DFT results

tetragonal NaFr₂SbI₆ (space group I4/m, tetragonal) by r²SCAN+rVV10 → crystal density 5.04 g/cc
hexagonal GaTi₂ (space group P6₃/mmc, hexagonal) by r²SCAN → crystal density 5.73 g/cc, ΔE vs. competing phases 1 meV atom⁻¹, cohesive energy (E_coh) 4.52 eV per atom, N(EF) 0.98 per eV per atom
orthorhombic InI₂Cl (space group Cmcm, orthorhombic) by r²SCAN+rVV10 → crystal density 3.83 g/cc, ΔE vs. competing phases 121 meV atom⁻¹, cohesive energy (E_coh) 2.49 eV per atom
monoclinic SnMgF₄ (space group C2/c, monoclinic) by r²SCAN+rVV10 → crystal density 4.77 g/cc, ΔE vs. competing phases 23 meV atom⁻¹, cohesive energy (E_coh) 4.60 eV per atom
SrOsSi3 (space group I4mm) by r²SCAN → crystal density 6.53 g/cc, ΔE vs. competing phases 122 meV atom⁻¹, cohesive energy (E_coh) 5.17 eV per atom, N(EF) 0.38 per eV per atom
Ga2GeP2 (space group Imm2) by r²SCAN → crystal density 4.38 g/cc, ΔE vs. competing phases 43 meV atom⁻¹, cohesive energy (E_coh) 3.64 eV per atom
SrAu2Be2 (space group I4/mmm) by r²SCAN → crystal density 8.99 g/cc, cohesive energy (E_coh) 3.60 eV per atom, N(EF) 0.389 per eV per atom
hexagonal GeAs (space group P6₃/mmc, hexagonal) by r²SCAN+rVV10 → crystal density 5.03 g/cc, ΔE vs. competing phases 22 meV atom⁻¹, cohesive energy (E_coh) 3.59 eV per atom [experiment: GeAs (tetragonal high-pressure phase (distorted NaCl), quenched, I4mm): density = 6.1 g/cm³ (X-ray density)]
tetragonal Sn₂AgY (space group I4/mcm, tetragonal) by r²SCAN → crystal density 7.62 g/cc, cohesive energy (E_coh) 3.83 eV per atom, N(EF) 0.305 per eV per atom
Sb2AsF9 (space group Ama2) by r²SCAN → crystal density 4.08 g/cc, ΔE vs. competing phases 8 meV atom⁻¹, cohesive energy (E_coh) 3.73 eV per atom
orthorhombic Bi₂Yb (space group Cmcm, orthorhombic) by r²SCAN+rVV10 → crystal density 11.19 g/cc, ΔE vs. competing phases -31 meV atom⁻¹, cohesive energy (E_coh) 3.10 eV per atom, N(EF) 0.53 per eV per atom
trigonal BeMg₂Br₆ (space group P-31m, trigonal) by rev-vdW-DF2 → crystal density 3.95 g/cc, ΔE vs. competing phases 96 meV atom⁻¹
cubic TcY₂H₆ (space group Fm-3m, cubic), no spin by r²SCAN → crystal density 5.19 g/cc, cohesive energy (E_coh) 3.78 eV per atom, N(EF) 0.523 per eV per atom
trigonal CrMnNaBr₆ (space group P312, trigonal) by r²SCAN+U+rVV10 → crystal density 4.38 g/cc, ΔE vs. competing phases 107 meV atom⁻¹
hexagonal Au₄PtCa₃ (space group P-6, hexagonal) by r²SCAN → crystal density 10.35 g/cc, ΔE vs. competing phases 11 meV atom⁻¹, cohesive energy (E_coh) 4.04 eV per atom, N(EF) 0.30 per eV per atom
CsAlGeS4 (space group I222) by PBEsol → crystal density 2.81 g/cc
SrTiN2 (space group P4/nmm) by r²SCAN → crystal density 4.68 g/cc, ΔE vs. competing phases -136 meV atom⁻¹, cohesive energy (E_coh) 5.62 eV per atom
GdNiO3 (space group R-3c) by r²SCAN → crystal density 8.27 g/cc, ΔE vs. competing phases 25 meV atom⁻¹, cohesive energy (E_coh) 5.88 eV per atom, N(EF) 0.11 per eV per atom
InC2N3 (space group P-1) by optB86b-vdW → crystal density 3.16 g/cc
MgGeO3 (space group C2/m) by r²SCAN → crystal density 4.44 g/cc, ΔE vs. competing phases 8 meV atom⁻¹, cohesive energy (E_coh) 5.17 eV per atom [experiment: MgGeO3 (ilmenite, R-3): density = 4.97 g/cm³]
tetragonal RhSc₂H₂ (space group I4/mmm, tetragonal) by r²SCAN+rVV10 → crystal density 5.44 g/cc, ΔE vs. competing phases 54 meV atom⁻¹, cohesive energy (E_coh) 4.62 eV per atom, N(EF) 0.24 per eV per atom
cubic InLu₂Li (space group Fm-3m, cubic) by r²SCAN → crystal density 8.18 g/cc, ΔE vs. competing phases 26 meV atom⁻¹, cohesive energy (E_coh) 3.45 eV per atom, N(EF) 0.62 per eV per atom
tetragonal Cd₂Pt₃NaH (space group P4/mmm, tetragonal) by r²SCAN → crystal density 13.25 g/cc, ΔE vs. competing phases 149 meV atom⁻¹, cohesive energy (E_coh) 3.50 eV per atom, N(EF) 0.22 per eV per atom
tetragonal GaNaCl₄ (space group I-4, tetragonal) by r²SCAN+rVV10 → crystal density 2.33 g/cc, ΔE vs. competing phases 40 meV atom⁻¹, cohesive energy (E_coh) 3.22 eV per atom